[HISS] V_O near the a-SiO2/a-InGaZnO4 interface, model 2, interface 1, depth 0.5 Å into a-InGaZnO4, CN(In) = 1, CN(Si) = 1, CN(Zn) = 1 (remark: one site in one model; a metastable level in HSE06; the glass itself may hold the carrier; includes a wider rearrangement of the stack; not converged with the cell's size; the same calculation in HSE06 missed its lab check): +1/0 CTL referenced to the VBM of amorphous InGaZnO4 = 3.09 eV
[hybrid DFT (HSE06)] iron substituting for gallium together with added hydrogen near the amorphous Al2O3/amorphous InGaZnO4 interface, at a depth of 2.3 Å in amorphous InGaZnO4 from interface 1 (remark: one site in one model; the glass itself may hold the carrier; this method missed its lab check): +2/+1 CTL referenced to the VBM of amorphous InGaZnO4 = 0.94 eV